DFT-HSE06 predicts that Mg6AlO8 (Fm-3m) has a maximum absolute site-projected moment within O spheres of 0.14 Bohr magnetons. r2SCAN+SOC predicts that Tl2PbZnF6 (R-3) has a valence-band spin splitting Δ_v of 0.00 meV, an α (VB spin splitting) of 0.00 eV Å, a spin splitting of the conduction band of 0.00 meV and a conduction-band spin-splitting constant α of 0.00 eV Å. DFT-r2SCAN gives Ti3WB4 (Pm) a ρλ along the worst axis of 25.2 ×10⁻¹⁶ Ω m². DFT-r2SCAN predicts that LaNiPdSnAs (P4/nmm) has a La 5d electron count per atom (filled states) of 2.2, a DOS-weighted average of E − E_F over occupied La 5d states of -2.64 eV, a La 4f electron count per atom (filled states) of 0.2, a DOS-weighted average of E − E_F over occupied La 4f states of -1.89 eV, a Ni 3d electron count per atom (filled states) of 8.9 and a DOS-weighted average of E − E_F over occupied Ni 3d states of -2.06 eV. DFT-r2SCAN predicts that Rh2HfSi (Cmcm) has a 11 component of the elastic stiffness tensor in Voigt notation of 245 GPa, a 12 component of the elastic stiffness tensor in Voigt notation of 211 GPa, a 13 component of the elastic stiffness tensor in Voigt notation of 198 GPa, a 22 component of the elastic stiffness tensor in Voigt notation of 294 GPa, a 23 component of the elastic stiffness tensor in Voigt notation of 106 GPa and a 33 component of the elastic stiffness tensor in Voigt notation of 399 GPa. DFT-r2SCAN predicts that YbRe3O12 (P63/m) has a shortest Re–O distance of 1.70 Å and a shortest Yb–O distance of 2.31 Å. DFT-r2SCAN predicts that Mg3Pd7P2 (Cmmm) has a volume per atom of 16.3 Å³/atom. r2SCAN+rVV10 predicts that antiferroelectric NH4H2PO4 has an average QTAIM charge of N of -1.22 e, an average QTAIM charge of H of 0.57 e, an average QTAIM charge of P of 3.87 e and an average QTAIM charge of O of -1.51 e.